[HSE06] MnNi2Ga3 in P4/mmm, (110) surface, 3.9 Å film: work function = 4.44 eV
[r2SCAN] La5Si3O in P63/mcm, B replacing O (BO), 1 in 4: density of states within about 0.4 eV of the Fermi level = 0.564 states/eV per atom
[r2SCAN] Ba2AuP in R-3m, neutral P vacancy (VP), 28-atom cell: mean outward shift of the defect site's first shell of neighbours = 0.201 Å, largest shift of a host atom = 0.201 Å
[PBEsol] Rb2Bi2O5 in P1 (remark: doubtful: the cells may differ in a second way, such as a distortion that only some of them made, so their differences needn't come from the stated change): mean electronic relative permittivity = 3.952
[PBEsol] Mg3RhAg2, (101) film, about 9 Å thick (on the ordered crystal's own axes), with Zn for the outermost Ag: mean distance to the nearest neighbour = 2.686 Å, height between the outermost atoms = 8.166 Å, distance from a replaced site to the nearest atom of the rest of the film = 2.493 Å
[HSE06] SnSi2Ge3 in Cmc21 (remark: doubtful: it includes the strain energy of another functional's geometry): formation energy = 0.08 eV per atom
[PBEsol+DMFT] Co4PtNiAl2 in C2/m: largest lasting moment of a d shell in the paramagnet = 0.690 μB, largest instantaneous moment of a d shell = 1.536 μB
[r2SCAN] Nb3S in C2: lattice constant a = 11.43 Å, lattice constant b = 10.34 Å, lattice constant c = 4.874 Å
[r2SCAN] CsVN2 in Fd-3m: calculated band gap = 0.76 eV
[SevenNet-l3i5 (machine-learned potential)] CaB2NbO6 in R-3, neutral Nb vacancy (VNb), 40-atom cell, from the pure elements: formation energy = 5.48 eV
[HSE06] MnSnSe4 in C2/m: magnetic moment = 0.50 μB per atom
[r2SCAN] Ca3AgGa3Sn2(10-10) slab in P-62m, 12.5 Å film: work function = 3.20 eV